Simulation summary

[rev-vdW-DF2//r2SCAN+rVV10] Ru(0001) (clean surface), reaction Ru(EtCp)2 → C14H17Ru* + H* (by C-H scission; Ru(EtCp)2 = bis(ethylcyclopentadienyl)ruthenium) at a full inhibitor layer of trichloro(propyl)silane (bound by Si(nPr)Cl3 → SiC3H7Cl* + 2 Cl*; 1.3 per nm²), lateral cell area: 1.57 nm² (remark: not checked against measurements; from a constrained structure, not a true saddle; the inhibitors move aside, over an unknown barrier): energy of the transition state with respect to the separated reactants = -0.68 eV, barrier height measured from the adsorbed state = 0.65 eV, TS energy on the inhibited surface relative to that on the uninhibited surface, each at its best site = 1.15 eV
[r2SCAN+rVV10] bare Cu(111), reaction Si(nBu)(OH)3 → Si(nBu)(OH)2* + OH* (Si(nBu)(OH)3 = butyltrihydroxysilane), 0.88 nm² cell (remark: this method missed its lab check on barriers): energy of the transition state with respect to the separated reactants = 0.16 eV
[r2SCAN+rVV10] a-Ta2O5 slab with 4.7 surface OH per nm², reaction Mo(PhEt)2 → Mo(PhEt)* + PhEt (Mo(PhEt)2 = bis(ethylbenzene)molybdenum), lateral cell area: 1.27 nm² (remark: this method missed its lab check on barriers; a lower path may exist; from a constrained structure, not a true saddle; one patch of a glass that a learned potential made; the slab has a lower form): energy of the transition state with respect to the separated reactants = 1.13 eV
[r2SCAN+rVV10] a-SiO2 slab with 4.1 surface OH per nm², reaction O-H* + MoO2Cl2 → O-MoO2Cl* + HCl at a full inhibitor layer of pivalic acid (bound by tBuCOOH + OH* → C5H9O2* + H2O; 2.8 per nm²), lateral cell area: 1.45 nm² (remark: not checked against measurements; one patch of a glass that a learned potential made; the slab has a lower form): energy of the transition state with respect to the separated reactants = 0.05 eV, barrier height measured from the adsorbed state = 0.69 eV, reaction energy from the separated reactants to the adsorbed products = -0.16 eV, ΔE, separated reactants → separated products = -0.20 eV
[ωB97M-V//r2SCAN+rVV10] a-HfO2 slab with 6.7 surface OH per nm², reaction O-H* + Hf(NMe2)4 → O-Hf(NMe2)3* + HNMe2 (Hf(NMe2)4 = tetrakis(dimethylamido)hafnium) at a full inhibitor layer of (diethylamino)trimethylsilane (bound by SiMe3(NEt2) + H* → SiC3H9* + C4H11N; 2.5 per nm²), less one molecule per cell,, lateral cell area: 1.19 nm² (remark: not checked against measurements; from a constrained structure, not a true saddle; one patch of a glass that a learned potential made; the top may be a constrained point on the way into the layer): energy of the transition state with respect to the separated reactants = -1.00 eV, TS energy on the inhibited surface relative to that on the uninhibited surface, each at its best site = 1.13 eV
[optB88-vdW//r2SCAN+rVV10] bare TiN(100), reaction Ru(EtCp)(dmpd) → Ru(dmpd)* + EtCp* (Ru(EtCp)(dmpd) = (2,4-dimethylpentadienyl)(ethylcyclopentadienyl)ruthenium) at a full inhibitor layer of acetic acid (bound by AcOH → C2H3O2* + ½ H2; 5.6 per nm²), 1.78 nm² cell (remark: not checked against measurements; a surface atom is drawn up, over an unknown barrier; from a constrained structure, not a true saddle; its electronic state is in doubt): energy of the transition state with respect to the separated reactants = 5.91 eV, barrier height measured from the adsorbed state = 6.66 eV, TS energy on the inhibited surface relative to that on the uninhibited surface, each at its best site = 5.72 eV
[r2SCAN+rVV10] Mo(110) (clean surface), reaction Mo(NMe2)4 → Mo(NMe2)3* + NMe2* (Mo(NMe2)4 = tetrakis(dimethylamido)molybdenum) at a full inhibitor layer of (dimethylamino)trimethylsilane (bound by SiMe3(NMe2) → SiC5H14N* + ½ H2; 2.0 per nm²), lateral cell area: 1.54 nm² (remark: not checked against measurements; a structure isn't fully relaxed; the inhibitors move aside, over an unknown barrier; the top may be a constrained point on the way into the layer): energy of the transition state with respect to the separated reactants = 2.40 eV, TS energy on the inhibited surface relative to that on the uninhibited surface, each at its best site = 6.67 eV
[r2SCAN+rVV10] W(110) (clean surface), reaction [S]* + Mo(PhEt)2 → [S]Mo(PhEt)* + PhEt (Mo(PhEt)2 = bis(ethylbenzene)molybdenum) at a full inhibitor layer of butanethiol (bound by BuSH → C4H9* + S* + ½ H2; 2.7 per nm²), lateral cell area: 1.48 nm² (remark: not checked against measurements; a structure isn't fully relaxed; from a constrained structure, not a true saddle): energy of the transition state with respect to the separated reactants = 1.55 eV
[ωB97M-V//r2SCAN+rVV10] hydroxylated monoclinic ZrO2(-111), with 4.5 bridging OH per nm², reaction O-H* + HfCl4 → O-HfCl3* + HCl, 1.33 nm² cell (remark: r2SCAN+rVV10 missed its lab check on barriers; a higher saddle may lie on the way; an unconfirmed saddle; the saddle covers only part of the step; the saddle may be that of another motion): energy of the transition state with respect to the separated reactants = -2.41 eV
[HSE06-D3(BJ)//r2SCAN+rVV10] amorphous MoO3 with 4.1 × 10¹⁴ OH/cm² (model of Mo native oxide), reaction O-H* + Ru(EtCp)2 → O-Ru(EtCp)* + EtCpH (Ru(EtCp)2 = bis(ethylcyclopentadienyl)ruthenium), lateral cell area: 1.46 nm² (remark: r2SCAN+rVV10 missed its lab check on barriers; one patch of a glass that a learned potential made): energy of the transition state with respect to the separated reactants = -0.15 eV
[ωB97M-V//r2SCAN+rVV10 with a CCSD(T) cluster correction] 4H-SiC(0001), with one OH on each top Si atom, reaction O-H* + SiMe3(NMe2) → O-SiMe3* + HNMe2 (SiMe3(NMe2) = (dimethylamino)trimethylsilane), 0.98 nm² cell (remark: r2SCAN+rVV10 missed its lab check on barriers; a higher saddle may lie on the way; on the hexagonally stacked one of this polytype's two terraces): energy of the transition state with respect to the separated reactants = 0.90 eV
[r2SCAN on r2SCAN+rVV10 geometries] borophosphosilicate glass (Si28B6P4O75, B:P:Si = 3:2:14), reaction P=O + H2O → P(OH)-OH of one molecule with one P=O bond, one typical site, bond length 1.45 Å, first shell of attacked P: O at 1.45, 1.56, 1.57, 1.61 Å, first shell of double-bonded O: 1 P (remark: barely checked against measurements; the glass is a bond-switching model; probably about 0.2 eV too low, to judge by coupled cluster on molecules): transition-state energy relative to the gas-phase molecule and pristine glass = 1.01 eV, E_a (from the molecule's lowest state next to the bond) = 1.52 eV